First-principles data

With LDA on r²SCAN+rVV10 geometries, we obtain for a short-circuited Ru(0001)/HfO2(111)/Ru(0001) capacitor with a polar Pca2_1 film (6 cation planes thick, hcp Ru strained to fit the film, abrupt single-domain model, polarization counted from cubic fluorite, with 1/2 F added for each outermost cation at its top interface, polarized toward the top interface) (remark: not checked against measurements) an out-of-plane electric field in the film (negative if it opposes the polarization) of 0.4 MV/cm.